Calculated properties

LaMnNi4Sn intermetallic (space group P6_3/mmc); DFT-PBE; length of lattice vector a 4.988 Å; lattice constant c 20.14 Å
BaLaFe2O6 (space group Fm-3m); DFT (LDA); length of lattice vector a 7.601 Å; crystallographic density Dx 7.318 g/cm³; mean nearest-neighbour distance 2.058 Å